First-principles data

B<sub>2</sub>O<sub>6</sub>SnTi (R-3, #148), neutral B vacancy, relative to the pure elements, supercell of 40 atoms; DFT (r2SCAN); defect formation enthalpy ΔH<sub>f</sub>: 5.2 eV
Pd<sub>3</sub>Pt<sub>4</sub> (Immm, #71); MACE-MPA-0 (machine-learned potential); E<sub>form</sub>: 0.0 eV per atom
Ga4BAs5 (R3m), neutral As vacancy (site 3 of 5), 70-atom cell; DFT (r2SCAN); average outward breathing displacement of the defect's nearest neighbours: -0.287 angstrom; maximum change in position of a host atom: 0.354 angstrom
BiMg<sub>2</sub>O<sub>6</sub>Rh (R3, #146), neutral interstitial Bi, relative to the pure elements, supercell of 40 atoms; SevenNet-0+D3(BJ) (machine-learned potential); defect formation enthalpy ΔH<sub>f</sub>: -0.7 eV